With GGA-PBEsol, we obtain for Sn$_{4}$S$_{5}$Se$_{2}$Te (Cm, #8) a mean density of states in a window of roughly ±0.4 eV centred on E$_{F}$ of 0.131 states/eV per atom.
With MACE-MPA-0 (machine-learned potential), we obtain for a 2D sheet of MoTe$_{2}$ (+4.8% uniaxial strain along the shortest lattice vector, other dimensions fixed) (remark: without LO-TO splitting) an ω$_{max}$(Γ) of 257 cm-1.
With GGA-PBEsol, we obtain for W$_{6}$PtAl (P$\bar{4}$m2, #115) a V/N of 15.4 Å³/atom.
Calculations on IrCu$_{2}$Al$_{3}$ (Fmm2, #42) (at p = 6 GPa) with GGA-PBEsol yield a V/N of 13.2 Å³/atom.
Calculations on Li2SrNb2O7 (Cmcm) with optB88-vdW yield a computed band gap E$_{g}$ of 1.84 eV.
With GGA-PBEsol, we obtain for WMoGeSi$_{3}$ (Cm, #8) a mean density of states in a window of roughly ±0.2 eV centred on E$_{F}$ of 0.103 states/eV per atom.
With SCAN, we obtain for Fe3Co6GeSi2 (P-3m1) a computed band gap E$_{g}$ of 0.00 eV.
With MACE-MPA-0 (machine-learned potential), we obtain for AuAsSn$_{2}$O$_{6}$ (Pmm2, #25) a frequency of the lowest Γ-point optical mode (negative values denote imaginary frequencies) of -213.4 cm-1.
Calculations on ScCu$_{2}$GaO$_{4}$ (P$\bar{3}$m1, #164) with WC yield an electron effective mass m* of 0.46 m_e.
With GGA-PBE, we obtain for L12 NiPd$_{3}$ a Debye temperature (elastic) of 313.1 K.
With RPBE, we obtain for Ba$_{2}$ScTaO$_{6}$ (P4/mmm, #123) (P4/mmm atomic arrangement with 67% mixed pairs) (remark: doubtful: it includes the strain energy of another functional's geometry) a total-energy difference E − E(ordered Pmm2) of -34.70 meV per atom.
With RPBE, we obtain for TiTa8AlC6 (P-6m2) (-3% uniaxial strain along [11-20]) (remark: doubtful: the cells may differ in a second way, such as a distortion that only some of them made, so their differences needn't come from the stated change) a magnetic moment per atom of 0.04 Bohr magnetons per atom.
Calculations on Pt8Al2Te (P4/mmm) with LDA yield a mean density of states in a window of roughly ±0.4 eV centred on E$_{F}$ of 0.432 states/eV per atom.
Calculations on LuGa$_{2}$AlO$_{6}$ (R3, #146) with WC yield a computed lowest direct band-gap energy E$_{dir}$ of 3.267 eV.
Calculations on CdSnO$_{2}$ (P4/nmm, #129) (constrained to the ZnSnO$_{2}$ lattice) with PBE+D3 yield a mean density of states in a window of roughly ±0.2 eV centred on E$_{F}$ of 0.175 states/eV per atom.
With GGA-PBEsol, we obtain for PdNi (R$\bar{3}$m, #166) (constrained to the CoNi lattice) a computed band gap E$_{g}$ of 0.00 eV.
With GGA-PBEsol, we obtain for CoNi$_{4}$Si$_{10}$ (C2/m, #12) (under biaxial strain of +1% in the (001) plane) a V/N of 13.0 Å³/atom.
Calculations on Tl$_{2}$InGaSe$_{4}$ (I$\bar{4}$2m, #121) ([001] axis strained uniaxially by +1.5%) with SevenNet-0 (machine-learned potential) yield a strain energy per atom of 1.080 meV per atom and a uniaxial stress (tension positive) of 0.803 GPa.
Calculations on BaNi$_{2}$GaSi (I4mm, #107) with GGA-PBE yield a mean density of states in a window of roughly ±0.2 eV centred on E$_{F}$ of 0.501 states/eV per atom.
With GGA-PBE, we obtain for YAgO$_{2}$ (P6$_{3}$/mmc, #194) ((0001) biaxial strain, ε$_{∥}$ = +3.6%, ε$_{⊥}$ = 0) a strain energy per atom of 26.93 meV per atom and a mean in-plane stress σ$_{∥}$ (positive = tensile) of 6.848 GPa.
With GFN1-xTB (tight binding), we obtain for GeSi2N4 (Pm) (at 3 GPa) an electron effective mass m* of 0.90 m_e.
With GGA-PBE, we obtain for LiLaTi$_{2}$O$_{6}$ (I$\bar{4}$2m, #121) (at p = 4.5 GPa) (remark: doubtful) a hole effective mass (harmonic mean over directions) of 2.475 m_e.
Calculations on ordered Sn$_{0.25}$Si$_{0.25}$Ge$_{0.5}$ (Pm, #6) ((100) biaxial strain, ε$_{∥}$ = +1.5%, ε$_{⊥}$ = 0) with LAK (remark: doubtful: the gap is so narrow that the bands may be crossed or inverted) yield a computed band gap E$_{g}$ of 0.11 eV.
Calculations on ordered ZrGa$_{1.5}$Al$_{1.5}$ (P$\bar{4}$m2, #115) with r²SCAN yield a mean density of states in a window of roughly ±0.2 eV centred on E$_{F}$ of 0.443 states/eV per atom.